Ca2Ni2Zn (Immm), (100) surface, 8.2 Å film
functional: HSE
work function: 3.02 eV

intermetallic CrCo5(010) surface (Cm), film 4.9 angstroms in thickness
functional: GGA-PBEsol
work function: 4.57 eV

intermetallic HfZr3Au2(110) surface (P4mm), film 4.6 angstroms in thickness
functional: MGGAC
work function: 4.10 eV

intermetallic PdNiIn3(10-10) surface (P-3m1), film 15.4 angstroms in thickness
functional: GGA-PBEsol
work function: 4.47 eV

yttrium nickel boride Y2Ni6B (Fm-3m), (111) face, film 8.9 angstroms in thickness
functional: r²SCAN
work function: 3.64 eV

Fe3C-type Pt3Si(001) surface, film 13.8 angstroms in thickness
functional: HSE
work function: 4.99 eV

intermetallic TaNbMoMn(110) surface (P4mm), film 6.6 angstroms in thickness
functional: MS0
remark: doubtful: the cells may be in different spin or electronic states, so their differences needn't come from the stated change
work function: 4.61 eV

titanium zirconium tantalum selenide TiZrTaSe6, isolated sheet
functional: HSE
work function: 5.09 eV

intermetallic Zr2Rh2Au(100) surface (P4/mbm), film 7.3 angstroms in thickness
functional: r²SCAN+SOC
remark: doubtful: the cells may differ in a second way, such as a distortion that only some of them made, so their differences needn't come from the stated change
work function: 3.83 eV

intermetallic MoRu2Ni, slab cut parallel to the (100) plane, ~8 Å slab cut parallel to {11-20} of the hexagonal parent structure, with Pt occupying the outermost Ni sites
functional: optB88-vdW
work function: 4.88 eV

HfZrAg (P4/mmm), (110) surface, 9.0 Å film
functional: MS-B86bl
work function: 3.58 eV

intermetallic Ca5Ag(110) surface (P4/mmm), film 10.7 angstroms in thickness
functional: GGA-PBEsol
work function: 2.83 eV

intermetallic NbNi3(0001) surface (P63/mmc), film 6.4 angstroms in thickness
functional: HSE
work function: 4.89 eV

intermetallic Ca4RhAg3(10-10) surface (R-3m), film 5.8 angstroms in thickness
functional: GGA-PBEsol
work function: 2.99 eV

LaYPdCu (F-43m), (110) surface, 7.5 Å film
functional: HSEsol+SOC
work function: 3.00 eV

TeSe2, point defect Ta_Te in a sheet, on 1 of 16 sublattice sites
functional: AM05
remark: doubtful
work function: 4.80 eV